formula, case, functional, remark, log10 of the uptake rate on O-covered Ru over that on SiO2 (150 °C), log10 of the uptake rate on O-covered Ru over that on SiO2 (250 °C), log10 of the uptake rate on O-covered Ru over that on SiO2 (350 °C)
"Ru(0001), with a quarter layer of O in hcp hollows (2×2) versus amorphous SiO2 with 4.1 OH per nm²", "initial uptake of tetrakis(ethylmethylamido)hafnium with no inhibitor, precursor partial pressure 10 Pa", transition-state theory on optB88-vdW//r²SCAN+rVV10 (no better than guessing on published processes), "r2SCAN+rVV10 missed its lab check on sticking probabilities; first steps on ideal surfaces, not a film's selectivity; one patch of a glass that a learned potential made; the slab has a lower form; this approach missed its lab check on selectivity; uptake on O-covered Ru may be too high; uptake on SiO2 may be too high", 0.0, 0.0, 0.0